Simulation summary

We ran r²SCAN+U on Fe2O3 (space group Cm) (remark: the magnetic order is undecided) and found that its net magnetic moment μ is 0.50 μ_B/atom. Measurements on Fe2O3 (γ) find a saturation moment per atom of 0.46 μB.

We ran r2SCAN on orthorhombic LaNi4PdAs3 (space group Cmcm) and found that its mass density is 8.33 g cm⁻³, its energy relative to the most stable decomposition products is 44 meV/atom, its cohesive energy is 4.53 eV/atom and its total DOS at the Fermi energy is 0.68 per eV per atom.